Task: estimate the rev-vdW-DF2 result for orthorhombic CoBiO2S (Pmm2).
Answer: average volume per atom 14.9 Å3/atom

Task: estimate the GFN1-xTB (tight binding) result for rhombohedral Al4GaAs5 (R3m) (+3.6% (0001) biaxial strain, out-of-plane dimension fixed).
Answer: E_strained − E_unstrained 24.46 meV/atom and mean biaxial stress (tension positive) 4.449 GPa